Calculated properties

splitting of chemisorbed HCO into adsorbed CO and a hydrogen adatom on Al-terminated Ni$_2$Al$_3$(10$\bar{1}$1); optB88-vdW//rev-vdW-DF2 (remark: not checked against measurements); reaction energy at infinite separation of the adsorbed species: 1.00 eV
Ge(100)-(2×1), with one OH and one H on each dimer, and every OH on the same side of the row, etch step (*Ge)2(*GeH)Ge(OH) + HBr(g) → (*Ge)2(*GeH)GeBr + H2O(g) (HBr replacing OH), at the Ge that starts bonded to O at 1.80, Ge at 2.44, Ge at 2.45 and Ge at 2.52 Å, whose 1.80 Å bond breaks, 1.28 nm² cell; RPBE//r2SCAN+rVV10 (remark: not checked against measurements); energy of the separated products relative to the separated reactants: -0.75 eV; E(adsorbed products) − E(separated reactants): -0.85 eV; desorption energy E$_{des}$ of the volatile product: 0.10 eV
the reaction Zr(CH3O)(MeCp)2* → Zr(MeCp)2* + CH3O* on Al-terminated D023-ZrAl3(110); RPBE//rev-vdW-DF2 (remark: this method puts whole depositions too far uphill); reaction energy at infinite separation of the adsorbed species: 0.22 eV
Si$_{0.5}$Ge$_{0.5}$(001)-(2×1) at the Si in-plane lattice parameter (ε = −2.0%), otherwise clean, reaction SiH2CH3* → SiH2* + CH3* (decomposition of an adsorbed fragment; the group's CH3 moves to a surface Si atom that is two bonds from its site, and its Si atom bonds to a surface Ge atom that is two bonds from its site) at the two atoms of one dimer (Si-SiH2CH3 and Si-H), 2.36 nm² cell; HSE06-D3(BJ)//r2SCAN+rVV10 (remark: not checked against measurements; one random arrangement of the alloy; the reference surface relaxed to a lower form); best-site reaction energy to the product, among the sites sampled: -0.39 eV
the reaction Me-amd* → CH3NC(CH3)NCH2* + H* on Ru(10-15) precovered with 23.6 B per nm², 1.35 nm² cell, Me-amd: N,N'-dimethylacetamidinate; RPBE//rev-vdW-DF2 (remark: not checked against measurements; the surface itself rearranges; the layer rearranges into a higher form than its reference, and a lower one may exist; the search may have missed a lower arrangement of the layer); reaction energy at infinite separation of the adsorbed species: -0.90 eV
the reaction Al(CH3CH(CH2)CH3)Cl* → Al(CH3CH(CH2)CH3)* + Cl* on Al/Cu-terminated η2-CuAl(001) (axes b < c < a); RPBE//rev-vdW-DF2 (remark: this method puts whole depositions too far uphill); reaction energy at infinite separation of the adsorbed species: -0.02 eV
NH$_3$* + O* -> NH$_2$* + OH* on Al/Ru-terminated RuAl (110); optB88-vdW//rev-vdW-DF2 (remark: not checked against measurements); reaction energy at infinite separation of the adsorbed species: 0.42 eV
formation of OH* and H* from H$_2$O* on the Mo(321) slab with Cp preadsorbed at a surface density of 2.4 nm⁻², 1.67 nm² cell; RPBE//rev-vdW-DF2 (remark: not checked against measurements; the layer rearranges into a lower form than its reference; the layer has a lower arrangement that the search missed); reaction energy at infinite separation of the adsorbed species: -1.70 eV
reaction Ir(cyclo[CCHCHCHCH])* → Ir* + cyclo[CCHCHCHCH]* on Si-terminated IrSi(011) (axes b < a < c) precovered with 15.3 Si per nm², 1.57 nm² cell; r2SCAN+rVV10//rev-vdW-DF2 (remark: this method puts whole depositions too far uphill; an adsorbed state may be short-lived; the surface itself rearranges; the layer is metastable); reaction energy at infinite separation of the adsorbed species: -0.10 eV
surface reaction SiHCl$_3$_ads → SiCl$_3$_ads + H_ads on single-crystal Cu(111); RPBE//rev-vdW-DF2 (remark: not checked against measurements); reaction energy at infinite separation of the adsorbed species: -0.23 eV
amorphous WO3, reaction W-O + H2O → W-OH + H-O of one molecule with one W-O bond, lowest found in a search over such bonds; r2SCAN+rVV10 (remark: this method missed its lab check on reaction energies; a learned potential made the glass; its cells are open ones, with large voids; the search is unsure in glasses with a metal); energy of reaction from the separated gas molecule and glass, negative when energetically favored: -1.32 eV
elementary step H$_2$O* → OH* + H* at the Hf/N-terminated (100) surface of HfN; rev-vdW-DF2 (remark: not checked against measurements); reaction energy at infinite separation of the adsorbed species: -1.31 eV
HCOOH* → HCO* + OH* on PF$_3$-precovered Rh(111) (3.0 PF$_3$/nm²), 1.01 nm² cell; r2SCAN+rVV10//rev-vdW-DF2 (remark: not checked against measurements; the slab's lower magnetic state isn't used); reaction energy at infinite separation of the adsorbed species: -0.16 eV
surface reaction AlF$_2$_ads → AlF_ads + F_ads on single-crystal Pt(111); rev-vdW-DF2 (remark: this method puts whole depositions too far uphill); reaction energy at infinite separation of the adsorbed species: 1.44 eV
hydrogenated amorphous silicon, with 10% H (modelled as H12Si108), reaction Si-H + H2S → Si-SH + H2 of one molecule with one Si-H bond, at one 1.49 Å bond picked for a low transition state, with the attacked Si bonded to 1 H and 3 Si, and the leaving H to 1 Si; r2SCAN+rVV10 (remark: this method missed its lab check on reaction energies; a learned potential made the glass; some cells of the glass have a lower form); ΔE$_{rxn}$ (vs. free molecule + empty glass, by-product removed to the gas phase, negative = favourable): -0.42 eV
amorphous La2Hf2O7, reaction La-O + HF → La-F + H-O of one molecule with one La-O bond, at one 2.4 Å bond picked as typical, with the attacked La bonded to 7 O, and the leaving O to 1 Hf and 2 La at angles of 100° and 106° to the bond; r2SCAN on r2SCAN+rVV10 geometries (remark: the same calculation in r2SCAN+rVV10 missed its lab check on reaction energies; a learned potential made the glass; other bonds change too; the search is unsure in glasses with a metal; the molecule falls apart with no barrier; the attacked bond doesn't fully break); energy of reaction from the separated gas molecule and glass, negative when energetically favored: -1.11 eV
SiIOCH(CH$_3$)$_2$* → SiOCH(CH$_3$)$_2$* + I* on C49 TiSi$_2$(021) (Si-terminated, a < c < b setting); RPBE//rev-vdW-DF2 (remark: not checked against measurements); reaction energy at infinite separation of the adsorbed species: -0.67 eV
H loss from cyclo[CH(O)CHCHCHCH]* to the surface, giving cyclo[CCHCH(O)CHCH]* + H*, on Ir(100); rev-vdW-DF2 (remark: not checked against measurements); reaction energy at infinite separation of the adsorbed species: 0.30 eV
SiCl$_2$(ads) → SiCl(ads) + Cl(ads) on Mo$_3$Si(110) (Si termination, C precoverage 8.9 nm⁻²), 1.35 nm² cell; optB88-vdW//rev-vdW-DF2 (remark: not checked against measurements; the surface itself rearranges; an adsorbed state may be short-lived; the layer rearranges into a higher form than its reference, and a lower one may exist; may include a further rebuilding of the surface); reaction energy at infinite separation of the adsorbed species: -0.08 eV
a-Nb$_2$O$_5$, reaction Nb-O + H2 → Nb-H + H-O of one molecule with one Nb-O bond, at one 1.88 Å bond picked for a low transition state and for a low product, with the attacked Nb bonded to 5 O, and the leaving O to 2 Nb at an angle of 99° to the bond; PBE0-D3(BJ) on r2SCAN+rVV10 geometries (remark: the same calculation in r2SCAN+rVV10 missed its lab check on reaction energies; a learned potential made the glass; other bonds change too; the search is unsure in glasses with a metal; reducing the cations instead may be far more favourable; the attacked bond doesn't fully break); energy of reaction from the separated gas molecule and glass, negative when energetically favored: -0.42 eV
HCl* → Cl* + H* on Si-terminated NbSi$_2$(10$\bar{1}$2) with 9.1 Cl/nm² preadsorbed, 1.53 nm² cell; RPBE//rev-vdW-DF2 (remark: not checked against measurements; the surface itself rearranges; the layer rearranges into a lower form than its reference; the layer rearranges into a higher form than its reference, and a lower one may exist; the layer has a lower arrangement that the search missed; the search may have missed a lower arrangement of the layer; may include a further rebuilding of the surface); reaction energy at infinite separation of the adsorbed species: -0.91 eV
dmap release from adsorbed Al(dmap)(CH$_3$), Al(dmap)(CH$_3$)* → Al(CH$_3$)* + dmap*, on Al-terminated NiAl(100), dmap: 1-dimethylamino-2-propoxide; rev-vdW-DF2 (remark: this method puts whole depositions too far uphill); reaction energy at infinite separation of the adsorbed species: -0.52 eV
B-doped silica glass with B/Si = 4/15 (simulated as Si$_{30}$B$_8$O$_{72}$), reaction B-O + HCl → B-Cl + H-O of one molecule with one B-O bond, at one 1.36 Å bond picked as typical, with the attacked B bonded to 3 O, and the leaving O to 1 B and 1 Si at an angle of 149° to the bond; PBE0-D3(BJ) on r2SCAN+rVV10 geometries (remark: the same calculation in r2SCAN+rVV10 missed its lab check on reaction energies; the glass is a bond-switching model; the attacked bond doesn't fully break); energy of reaction from the separated gas molecule and glass, negative when energetically favored: 0.47 eV
SiHCH$_2$CHCH$_2$* dissociation into CH$_2$CHCH$_2$* and SiH* on the Co/Si-terminated CoSi$_2$(110) surface; rev-vdW-DF2 (remark: not checked against measurements; the surface itself rearranges); reaction energy at infinite separation of the adsorbed species: 0.02 eV